| crystal | symmetry | system | method | remark | result |
|---|---|---|---|---|---|
| short-circuited Ir(111)/HfO<sub>2</sub>(001)/Ir(111) capacitor with a polar Pca2_1 film | - | 8 cation planes thick, fcc Ir strained to fit the film, abrupt single-domain model, polarization counted from cubic fluorite, at the interface that the polarization points toward | r2SCAN+rVV10 | not checked against measurements; the electrode is strained by up to 6.4% | areal density of O(film)–Ir(electrode) contacts 7.6 per nm²; shortest O(film)–Ir(electrode) distance 2.12 angstrom; mean interfacial bond length between film O and electrode Ir 2.13 angstrom; areal density of Hf(film)–Ir(electrode) contacts 30.6 per nm²; shortest Hf(film)–Ir(electrode) distance 2.79 angstrom; mean interfacial bond length between film Hf and electrode Ir 3.10 angstrom |
| Y in place of Hf at the 180° domain wall on (110) in polar orthorhombic (Pca21) Hf0.5Zr0.5O2 | - | with the tetragonal pattern reversed and the polar layers in register, cations ordered in planes that alternate along c, charge -1, defect at (0, 0, 0) of the non-polar parent's cell, one defect per 74 Å² of wall | r2SCAN on r2SCAN+rVV10 geometries | not checked against measurements; uncorrected for its images' field, which can attract the wall | binding energy between defect and domain wall, E<sub>b</sub> > 0 for attraction 0.044 eV; energy difference between the two domains (absolute value) 0.001 eV |
| the gas-phase reaction MoCl5 + SiF(OSiH3)3 → MoCl4F + SiCl(OSiH3)3 | - | second reactant: a molecular model of a fluoride; surface modeled: silica | ωB97M-V//ωB97X-D3(BJ) | - | Eckart tunnelling factor κ at 100 °C for the highest TS 1; Eckart tunnelling factor κ at 200 °C for the highest TS 1; Eckart tunnelling factor κ at 300 °C for the highest TS 1; Eckart tunnelling factor κ at 400 °C for the highest TS 1 |
| ruthenium aluminide (RuAl) | Pm-3m | step along [011] on the Al-terminated (100) surface, unreconstructed, one layer high, from the vicinal (5 -1 1) surface with terraces 10.5 Å wide, third lowest-energy edge termination in PBEsol at midway chemical potentials, whose least coordinated atom is Al with 7 neighbours, with 1 fewer Al atom per period than the crystal and its terraces would have | r2SCAN+rVV10 on rescaled PBEsol geometries | run without spin, though a magnetic state lies lower; such dipoles came out smaller than the few measured ones | electric dipole moment of one repeat length of step (positive for work function change ΔΦ < 0) -0.943 D |
| Ti(CH3CH(CH3)OH)(CH3CH(CH3)O)3N adsorbed on N/Ti-terminated TiN(100) | - | - | rev-vdW-DF2 | - | largest C-O bond length inside the adsorbate 1.46 angstrom; titanium–nitrogen bond length in the adsorbate 1.76 angstrom |
| α-alumina | - | S<sub>O</sub> center, 1e20 neutral defects per cm³ at 300 K, in the relaxation time approximation | r2SCAN + T-matrix and Boltzmann transport | this method missed its lab check | cut-off frequency below which phonon modes account for 50% of the lattice heat conduction 4.3 THz; phonon mean free path at 50% cumulative thermal conductivity 65 nm |
| initially clean Si(100)-p(2×2) (asymmetric dimers) with 1.7 HF/nm² added | - | recoil ejection of F from the surface, outermost F atom with 1 F-Si bond to the surface, 6.825 eV recoil along the outward surface normal, 1.18 nm² cell, 0 K, single trajectory | r2SCAN molecular dynamics | - | perpendicular kinetic energy E<sub>⊥</sub> of F at 6.76 fs 5.24 eV; perpendicular kinetic energy E<sub>⊥</sub> of F at 14.83 fs 3.39 eV; perpendicular kinetic energy E<sub>⊥</sub> of F at 23.83 fs 2.16 eV; perpendicular kinetic energy E<sub>⊥</sub> of F at 35.83 fs 1.39 eV; perpendicular kinetic energy E<sub>⊥</sub> of F at 49.33 fs 1.05 eV |
| ZrO<sub>2</sub> + 6.25 at.% Ce (cation basis), orthorhombic Pbca, antipolar | - | polar-phase (001) in-plane lattice, ε<sub>∥</sub> = -3%, this phase in its lowest-energy epitaxial orientation, single quasirandom Zr<sub>30</sub>Ce<sub>2</sub>O<sub>64</sub> supercell | LDA | not checked against measurements | relative energy (polar Pca2_1 film = 0) -82.2 meV per formula unit |
| low quartz (silica) | - | Si<sub>i</sub> center, charge +3, spin 1/2, about C1 symmetry, nucleus: Si with 3 O at 1.58 to 1.78 Å and 1 Si at 2.61 Å, part of the defect and with the most spin | r2SCAN on HSE06 geometries | this charge is never the stable one | site spin magnetisation (Voronoi-cell integration) 0.628 electrons |
| amorphous HfO2 with 6.7 OH per nm² | - | inhibitor layer of ethanol (bound by EtOH + OH* → C2H5O* + H2O), 1.19 nm² cell | HSE06-D3(BJ)//r2SCAN+rVV10 | r2SCAN+rVV10 missed its lab check on layers' densities and losses; one patch of a glass that a learned potential made | areal density at saturation (limit: no sites left, or further molecules bound more than 0.7 eV less strongly than the first) 5.9 molecules per nm² |
| In-Ga-Zn oxide (amorphous, 1:4:1 metal atomic ratio) | - | O atom (neighbours Ga at 1.82 Å (which has 4 O), Ga at 1.85 Å (3 O), Ga at 2.02 Å (5 O); 2.91 Å from the defect) at an O vacancy (charge +1; the missing O was bonded to 1 In and 2 Ga; nearest metals Ga at 1.7 Å, In at 2.2 Å, Ga at 2.7 Å, In at 3.4 Å and Ga at 3.4 Å) | r²SCAN | not checked against measurements; a learned potential made the glass; this form is never the stable one in HSE06 | ¹⁷O isotropic hyperfine coupling constant -70.8 MHz; principal ¹⁷O hyperfine coupling constant of smallest magnitude -63.3 MHz; intermediate-magnitude principal value of the ¹⁷O hyperfine tensor -63.9 MHz; ¹⁷O hyperfine tensor eigenvalue of greatest magnitude -85.2 MHz |
| Cl_O in amorphous In-Ga-Zn-O (In:Ga:Zn = 2:3:1) | - | at an O position whose bonds measured 1.84 and 1.85 Å to Ga and 2.16 Å to In before the defect was introduced | HSE | a learned potential made the glass; not checked against measurements; one site in one model | reaction energy for filling the oxygen vacancy with ½Cl<sub>2</sub> (charge state 0 → +1, Fermi level at the CBM, negative if favorable) -1.83 eV; reaction energy for filling the oxygen vacancy with ½Cl<sub>2</sub> (charge state +2 → +1, Fermi level at the CBM, negative if favorable) -2.26 eV |